Simulation summary

Q: What does r2SCAN give for the Si adatom on Ni/Si-terminated δ-Ni2Si(001) (ideal cut, lowest-energy termination) (remark: not checked against measurements; its lowest form is Ni vacancy plus Si adatom plus Ni adatom; this ideal face wouldn't be stable in equilibrium)?
A: The E_f^eff at 300 °C (relative to stoichiometric bulk) is 0.80 eV.

Task: estimate the RPBE result for substitutional Mo on the Si sublattice paired with a single Si vacancy in molybdenum disilicide (MoSi₂) (space group I4/mmm) (remark: the same calculation in r2SCAN missed its lab check on diffusion in compounds; uses lower magnetic states in which it wasn't relaxed; may not be converged with the cell's size).
Answer: effective defect formation energy in the stoichiometric compound at 300 °C 5.14 eV

Task: estimate the RPBE result for the vanadium vacancy on Si-terminated C40 VSi₂(10-12) (ideal cut, lowest-energy termination) (remark: not checked against measurements; its lowest form is Si vacancy plus Si on V's site; uses lower magnetic states in which it wasn't relaxed; this ideal face wouldn't be stable in equilibrium).
Answer: E_f^eff at 300 °C (relative to stoichiometric bulk) 0.98 eV

Task: estimate the PBEsol result for a single silicon atom adsorbed on the palladium-terminated (11-20) face of Pd₂Si in the Fe₂P structure (ideal cut, lowest-energy termination) (remark: not checked against measurements; this ideal face wouldn't be stable in equilibrium; the crystal distorts easily, so it may depend on the cell).
Answer: E_f^eff at 300 °C (relative to stoichiometric bulk) 0.56 eV